crystal	space group	case	theory	density of states within about 0.4 eV of the Fermi level [states/eV per atom]
Ga4N3P	P3m1	Cd substituting for Ga (site 2 of 4), 1 in 16	r²SCAN+rVV10	0.050